Calculated properties

crystal & space group & case & method & remark & resistivity at 295 K for a film thickness of 5 nm [uOhm cm] & resistivity at 295 K for a film thickness of 10 nm [uOhm cm] & resistivity at 295 K for a film thickness of 20 nm [uOhm cm] \\
\hline
NbAu$_{2}$ & P6/mmm & (10-10) surface orientation, [0001] transport direction, no grain boundaries, purely diffuse surface scattering & PBEsol + a Boltzmann size-effect model & not checked against measurements; its bulk resistivity comes from a calculation that missed its lab check; the phonons aren't converged; the lattice has imaginary phonons at 295 K in one or more functionals & 12.3 & 11.2 & 10.4 \\